DFT results

amorphous InGaZnO_x (In/Ga/Zn molar ratio 1/4/1), O atom (bonded to 1 In and 2 Ga; 2.53 Å from the defect) at an O vacancy (charge +2; the missing O was bonded to 2 Ga and 1 Zn; nearest metals Ga at 2.0 Å, Ga at 2.3 Å, Ga at 2.6 Å, Zn at 2.7 Å and In at 3.4 Å)
functional: r2SCAN meta-GGA
remark: such values missed their lab check; a learned potential made the glass; includes a lasting rearrangement of the glass
quadrupole coupling C_Q of ¹⁷O: 4.82 MHz
field-gradient asymmetry η: 0.62

Ga₂O₃ in the amorphous phase, O atom (bonded to 3 Ga; 3.83 Å from the defect) at interstitial H (charge -1; as H on metal; nearest metals Ga at 1.6 Å, Ga at 1.8 Å, Ga at 3.3 Å, Ga at 3.3 Å and Ga at 3.4 Å)
functional: HSE06 on r2SCAN geometries
remark: such values missed their lab check; a learned potential made the glass; usually not the lowest form at this charge
quadrupole coupling C_Q of ¹⁷O: 4.67 MHz

amorphous InGaZnO_x (In/Ga/Zn molar ratio 1/1/4), O atom (bonded to 1 In and 3 Zn at 1.93 to 2.46 Å), defect-free, melt-quenched sample 5
functional: r2SCAN meta-GGA
remark: such values missed their lab check; a learned potential made the glass
quadrupole coupling C_Q of ¹⁷O: -1.38 MHz
field-gradient asymmetry η: 0.42

amorphous indium gallium oxide with an atomic In:Ga ratio of 1:1, O atom (bonded to 2 In and 1 Ga; 3.07 Å from the defect) at an O vacancy (charge 0; the missing O was bonded to 3 In and 1 Ga; nearest metals Ga at 1.5 Å, In at 2.0 Å, In at 2.4 Å, In at 2.5 Å and Ga at 3.5 Å)
functional: HSE06 on r2SCAN geometries
remark: such values missed their lab check; a learned potential made the glass
quadrupole coupling C_Q of ¹⁷O: 3.97 MHz

amorphous Ga-Zn oxide (Ga:Zn = 2:1), O atom (bonded to 3 Ga and 1 Zn; 2.62 Å from the defect) (the lower in coupling of 2 such) at an O vacancy holding two H (charge 0; as two H on metals; the missing O was bonded to 2 Ga and 1 Zn; nearest metals Ga at 1.7 Å, Ga at 1.9 Å, Zn at 2.0 Å, Zn at 3.0 Å and Ga at 3.1 Å)
functional: HSE06 on r2SCAN geometries
remark: such values missed their lab check; a learned potential made the glass
quadrupole coupling C_Q of ¹⁷O: -3.36 MHz

amorphous gallium zinc oxide with an atomic Ga:Zn ratio of 1:2, O atom (bonded to 1 Ga and 2 Zn; to 2 Ga and 2 Zn without the defect; 2.06 Å from the defect) at an O vacancy holding one H (charge +1; as H on metal; the missing O was bonded to 1 Ga and 3 Zn; nearest metals Ga at 1.8 Å, Zn at 2.3 Å, Zn at 2.4 Å, Zn at 2.5 Å and Zn at 3.6 Å)
functional: r2SCAN meta-GGA
remark: such values missed their lab check; a learned potential made the glass
quadrupole coupling C_Q of ¹⁷O: 5.30 MHz
field-gradient asymmetry η: 0.71

amorphous InGaZnO_x (In/Ga/Zn molar ratio 2/1/2), O atom (bonded to 2 In and 2 Zn; 3.59 Å from the defect) at an O vacancy holding one H (charge +1; as H on metal; the missing O was bonded to 3 In and 1 Zn; nearest metals In at 1.8 Å, Zn at 2.0 Å, In at 2.2 Å, Ga at 3.5 Å and Zn at 3.7 Å)
functional: LAK on r2SCAN geometries
remark: such values missed their lab check; a learned potential made the glass; includes a lasting rearrangement of the glass
quadrupole coupling C_Q of ¹⁷O: 2.08 MHz

amorphous InGaZnO_x (In/Ga/Zn molar ratio 2/1/1), O atom (bonded to 1 Ga and 3 Zn; 2.47 Å from the defect) at an O vacancy holding one H (charge -1; as H on metal; the missing O was bonded to 1 Ga and 2 Zn; nearest metals Zn at 1.6 Å, Ga at 1.6 Å, Zn at 2.6 Å, Zn at 2.7 Å and Zn at 3.4 Å)
functional: HSE06 on r2SCAN geometries
remark: such values missed their lab check; a learned potential made the glass; it may ionize in a larger cell; metals trap two of the electrons, and in HSE06 such forms are almost never as stable as charge +1
quadrupole coupling C_Q of ¹⁷O: 4.16 MHz

amorphous indium gallium oxide with an atomic In:Ga ratio of 1:2, O atom (bonded to 1 In and 2 Ga; 2.96 Å from the defect) at an O vacancy holding two H (charge +2; as one H on metal and a hydroxyl; the missing O was bonded to 2 In and 1 Ga; nearest metals Ga at 1.9 Å, In at 2.7 Å, Ga at 3.0 Å, Ga at 3.2 Å and In at 3.4 Å)
functional: r2SCAN meta-GGA
remark: such values missed their lab check; a learned potential made the glass
quadrupole coupling C_Q of ¹⁷O: 5.66 MHz
field-gradient asymmetry η: 0.17

amorphous InGaZnO_x (In/Ga/Zn molar ratio 5/1/3), O atom (bonded to 2 In and 2 Zn; 3.72 Å from the defect) at an O vacancy holding one H (charge -1; as H on metal; the missing O was bonded to 2 In and 2 Zn; nearest metals Zn at 1.7 Å, Zn at 2.0 Å, In at 2.3 Å, In at 2.4 Å and Ga at 3.5 Å)
functional: r2SCAN meta-GGA
remark: such values missed their lab check; a learned potential made the glass; it may ionize in a larger cell; metals trap two of the electrons, and in HSE06 such forms are almost never as stable as charge +1
quadrupole coupling C_Q of ¹⁷O: 4.32 MHz
field-gradient asymmetry η: 0.76

amorphous gallium zinc oxide with an atomic Ga:Zn ratio of 1:1, O atom (bonded to 2 Ga and 2 Zn at 1.86 to 2.28 Å), defect-free, melt-quenched sample 5
functional: HSE06 on r2SCAN geometries
remark: such values missed their lab check; a learned potential made the glass; the sign means little, as η is near 1
quadrupole coupling C_Q of ¹⁷O: 3.68 MHz

amorphous Ga-Zn oxide (Ga:Zn = 5:1), O atom (bonded to 3 Ga at 1.80 to 2.01 Å) (the higher in coupling of 2 such), defect-free, quenched sample 6
functional: r2SCAN meta-GGA
remark: such values missed their lab check; a learned potential made the glass
quadrupole coupling C_Q of ¹⁷O: 5.76 MHz
field-gradient asymmetry η: 0.66

amorphous indium zinc oxide with an atomic In:Zn ratio of 1:2, O atom (bonded to 2 In and 2 Zn; to 1 In and 3 Zn without the defect; 2.56 Å from the defect) at interstitial H (charge +1; as a hydroxyl; nearest metals Zn at 2.3 Å, Zn at 2.4 Å, Zn at 2.5 Å, In at 2.6 Å and Zn at 2.7 Å)
functional: HSE06 on r2SCAN geometries
remark: such values missed their lab check; a learned potential made the glass; includes a lasting rearrangement of the glass; the sign means little, as η is near 1
quadrupole coupling C_Q of ¹⁷O: 1.06 MHz

amorphous In-Zn oxide (In:Zn = 2:1), O atom (bonded to 2 In and 2 Zn; 2.19 Å from the defect) at interstitial H (charge -1; as a hydroxyl; nearest metals Zn at 2.5 Å, Zn at 2.6 Å, Zn at 2.6 Å, In at 2.7 Å and In at 2.8 Å)
functional: HSE06 on r2SCAN geometries
remark: such values missed their lab check; a learned potential made the glass; it may ionize in a larger cell; metals trap two of the electrons, and in HSE06 such forms are almost never as stable as charge +1; the sign means little, as η is near 1
quadrupole coupling C_Q of ¹⁷O: -3.22 MHz

amorphous InGaZnO_x (In/Ga/Zn molar ratio 3/1/1), O atom (bonded to 1 In, 1 Ga and 1 Zn at 1.85 to 2.25 Å), defect-free, melt-quenched sample 7
functional: HSE06 on r2SCAN geometries
remark: such values missed their lab check; a learned potential made the glass
quadrupole coupling C_Q of ¹⁷O: 2.11 MHz

amorphous indium gallium oxide with an atomic In:Ga ratio of 1:5, O atom (bonded to 2 In and 1 Ga; 3.97 Å from the defect) at an O vacancy holding two H (charge 0; as two H on metals; the missing O was bonded to 3 Ga; nearest metals Ga at 2.0 Å, Ga at 2.1 Å, Ga at 2.5 Å, Ga at 3.4 Å and In at 3.5 Å)
functional: LAK on r2SCAN geometries
remark: such values missed their lab check; a learned potential made the glass
quadrupole coupling C_Q of ¹⁷O: 4.02 MHz